DFT results

* bare NiSi(010), in the setting Pnma, whose b is the shortest axis, surface Ni atom (bonded to 4 Si, and to C of the adsorbate; 0.1 Å above the adsorbate-free surface's top heavy atom) beside intact adsorbed Co(CO)3(NO), coverage 0.89 per nm²: RPBE ΔSCF on r2SCAN+rVV10 geometries (remark: its lab check passed, but had no case like this; the thin slab distorts; the surface is metastable, as it has a lower form; partly dissociated, with a bond stretched by over 18%; its calibration, in a metal, may not carry over; a bond of the surface opens) core-level Ni 2p3/2 binding energy (from the Fermi level, calibrated to one measured line) 853.24 eV
* bare, unpassivated (110) NiAl, surface Ni atom (bonded to 6 Al and 4 Ni, and to P of the adsorbate; level with the adsorbate-free surface's top heavy atom) beside intact adsorbed PH3, surface coverage 1.08 nm⁻²: RPBE ΔSCF on r2SCAN+rVV10 geometries (remark: its lab check passed, but had no case like this) core-level Ni 2p3/2 binding energy (from the Fermi level, calibrated to one measured line) 853.20 eV, core-level Ni 2p3/2 binding-energy shift (relative to the substrate's own line) 0.33 eV